With PBE0-D3(BJ)//ωB97X-D3(BJ), we obtain for the reactant complex of the gas-phase ligand exchange Ru(C2H5)Cp(CO)2 + AlH3 → RuHCp(CO)2 + AlH2(C2H5) (total electron spin 0) (remark: not checked against measurements) an enthalpy minus the summed enthalpies of the isolated reactants, all at 298 K of -39.5 kJ mol⁻¹. With ωB97M-V//ωB97X-D3(BJ), we obtain for the product complex of the gas-phase oxygen transfer RuOF4 + CO → RuF4 + CO2 (total electron spin 0) (remark: not checked against measurements) an enthalpy minus the summed enthalpies of the isolated reactants, all at 298 K of -219.6 kJ mol⁻¹. With ωB97M-V//ωB97X-D3(BJ), we obtain for the reactant complex of the gas-phase oxidative addition Rh(MeCp) + HI → RhH(MeCp)I (triplet state) (remark: not checked against measurements) an enthalpy minus the summed enthalpies of the isolated reactants, all at 298 K of -72.3 kJ mol⁻¹. With PBE0-D3(BJ)//ωB97X-D3(BJ), we obtain for the reactant complex of the gas-phase reaction HfCp2Cl2 + cyclo[OSiH2OSiH2OSiH2] → Hf(OSiH2OSiH2OSiH2Cl)Cp2Cl (singlet; second reactant: a molecular model of a siloxane ring of three Si; surface modeled: silica) (remark: not checked against measurements) an enthalpy minus the summed enthalpies of the isolated reactants, all at 298 K of -26.3 kJ mol⁻¹. Calculations on the product complex of the gas-phase silylation Ni(CH2CHCH2)Cp + SiH4 → Ni(SiH3)Cp + CH3CHCH2 (total electron spin 0) with r²SCAN-D4//ωB97X-D3(BJ) (remark: not checked against measurements) yield an enthalpy minus the summed enthalpies of the isolated reactants, all at 298 K of -75.3 kJ mol⁻¹. Calculations on the complex of Al(C<sub>2</sub>H<sub>5</sub>)F<sub>2</sub> with Zn(C<sub>2</sub>H<sub>5</sub>)F formed when AlF<sub>3</sub> and Zn(C<sub>2</sub>H<sub>5</sub>)<sub>2</sub> exchange ligands in the gas phase (total electron spin 0) with ωB97M-V//ωB97X-D3(BJ) (remark: not checked against measurements) yield an enthalpy minus the summed enthalpies of the isolated reactants, all at 298 K of -132.4 kJ mol⁻¹. Calculations on the reactant complex of the gas-phase reaction HfCp2Cl2 + Si(OH)2(OSiH3)2 → Hf(OSi(OH)(OSiH3)2)Cp2Cl + HCl (singlet; second reactant: a molecular model of a geminal silanol; surface modeled: silica) with r²SCAN-D4//ωB97X-D3(BJ) (remark: not checked against measurements) yield an enthalpy minus the summed enthalpies of the isolated reactants, all at 298 K of -38.7 kJ mol⁻¹. Calculations on the In(CH<sub>3</sub>)<sub>3</sub>···N<sub>2</sub>H<sub>4</sub> precursor complex on the gas-phase protolysis pathway to In(NH<sub>2</sub>NH)(CH<sub>3</sub>)<sub>2</sub> + CH<sub>4</sub> (total electron spin 0) with PBE0-D3(BJ)//ωB97X-D3(BJ) (remark: not checked against measurements) yield an enthalpy minus the summed enthalpies of the isolated reactants, all at 298 K of -64.9 kJ mol⁻¹.